DFT results

1. wurtzite-type AlN with indium substituted on 16.7% of the cation sites, (0001) film, -3% biaxial strain, one Al40In8N48 SQS: r2SCAN+rVV10 Bader charge of Al (average) 2.50 e, Bader charge of In (average) 1.55 e, Bader charge of N (average) -2.34 e
2. gas-phase reaction AlH2(CH3) → AlH2 + CH3: rev-vdW-DF2//PBE0-D3(BJ) (remark: not checked against measurements) ΔHr(T = 298 K) 328.8 kJ mol⁻¹
3. α-Si3N4 (P31c), Y on Si's site, on the 6c site with 4 N neighbours at a mean 1.74 Å: r2SCAN with HSE06 band edges (remark: the carriers may be the host's own; a charge may not be stable; less sure for a partly filled d or f shell; the host's gap may be too narrow; this method missed its lab check) trap level Et − Ev (+2/0) 0.30 eV, trap depth Ec − Et (+2/0) 5.83 eV
4. gas-phase dissociative ionization e⁻ + MoO2(acac)2 → MoO2(acac)⁺ + acac + 2 e⁻, acac: acetylacetonato: ωB97M-V//ωB97X-D3(BJ) (remark: not checked against measurements) 0 K thermochemical limit for the reaction 10.31 eV
5. bond scission in a free Fe(C2H4)(CO)3 molecule to form Fe(C2H4)(CO)2 and CO: ωB97M-V//ωB97X-D3(BJ) (remark: not checked against measurements; a ground state's spin is unsure) energy required to break the bond at T = 0 K 0.97 eV
6. the reaction SiClI* → SiI* + Cl* on Co/Si-terminated CoSi(100): harmonic transition-state theory on RPBE//rev-vdW-DF2 lg(k_fwd/s⁻¹) at 200 °C 10.0, lg(k_fwd/s⁻¹) at 300 °C 10.4, lg(k_fwd/s⁻¹) at 400 °C 10.7, 300 °C reverse rate constant per site at unit coverages, log10(k/s⁻¹) 9.3
7. amorphous Ga-Zn oxide (Ga:Zn = 1:1), O atom (bonded to 3 Ga and 1 Zn; to 2 Ga and 1 Zn without the defect; 2.18 Å from the defect) at an O vacancy (charge +2; the missing O was bonded to 2 Ga and 1 Zn; nearest metals Ga at 1.9 Å, Ga at 2.0 Å, Zn at 2.2 Å, Zn at 3.1 Å and Ga at 3.2 Å): HSE06 on r2SCAN geometries (remark: such values missed their lab check; a learned potential made the glass) electric quadrupole coupling constant C_Q of the O-17 nucleus -3.44 MHz
8. gas-phase dissociation Ir(acac)(C4H6) → Ir(C4H6) + acac, acac: acetylacetonato, ligand: butadiene: r2SCAN-D4//ωB97X-D3(BJ) (remark: not checked against measurements) energy required to break the bond at T = 0 K 5.16 eV
9. O-vacancy defect near the interface of an amorphous HfO2 film on amorphous In3GaZn2O8, 1.2 Å into the amorphous In3GaZn2O8 from interface 1, total charge +1, reaction: H in the O vacancy → the vacancy + H on a nearby anion: r²SCAN (remark: one path at one site in one model; the products have a lower arrangement; only H's modes are counted; not checked against measurements) ΔE_ZPE‡ (forward, H) -0.047 eV, change in forward barrier height due to zero-point energy, deuterated -0.033 eV, zero-point energy correction to the reverse barrier for hydrogen -0.170 eV, ZPE(transition state) − ZPE(final state) for deuterium -0.120 eV, ZPE correction to the reaction energy (H) 0.123 eV, ZPE correction to the reaction energy (D) 0.087 eV
10. aqueous Si(OH)3-GeH3 + F⁻ reaction (Si–Ge cleavage, SiGe cluster model), with 3 extra explicit water molecules and 1 M etchant, via an associative route: LC-ωPBE-D3(BJ)/SMD//B3LYP-D4 (remark: this method missed its lab check; ωB97M-V's barriers for Ge and SiGe are far above those from measured etch rates) overall free-energy barrier ΔG‡ (25 °C, largest climb from the reactants or any earlier minimum) 54.4 kJ mol⁻¹, lg(k/s⁻¹) per bond from Eyring theory at 25 °C and c(etchant) = 1 mol/L 3.3
11. Ti(HBr)NBr* → TiNBr* + HBr* on N/Ti-terminated TiN(100): optB88-vdW//rev-vdW-DF2 (remark: the same calculation in rev-vdW-DF2 missed its lab check; freeing the products takes more than this barrier; the barrier may be far too high, as the path may not begin at the reactant's lowest pose; only an estimate, as no saddle converged; a reactant or product has no intact minimum) forward activation barrier from the adsorbed reactant 0.23 eV
12. amorphous oxide with a metal composition of In:Ga:Zn = 1:2:1, O atom (bonded to 1 Ga and 3 Zn at 1.86 to 2.17 Å), non-defective cell, melt-quench realization 3: HSE06 on r2SCAN geometries (remark: such values missed their lab check; a learned potential made the glass) electric quadrupole coupling constant C_Q of the O-17 nucleus 1.80 MHz